DFT results

Calculations on the reaction S-S + HF → S-F + H-S of one molecule with one S-S bond in non-crystalline GeS2 (at one 2.05 Å bond picked for a low transition state and as typical, with the attacked S bonded to 1 S and 1 Ge, and the leaving S to 1 S and 1 Ge at an angle of 100° to the bond, in the product) with r2SCAN+rVV10 (remark: a learned potential made the glass) yield an attacked sulfur to leaving sulfur distance of 3.14 angstrom, a d(S–F) between the attacked atom and the F from the molecule of 1.68 angstrom, a d(F_molecule–H_transferred) of 4.23 angstrom and a separation between the departing sulfur and the hydrogen being transferred of 1.35 angstrom.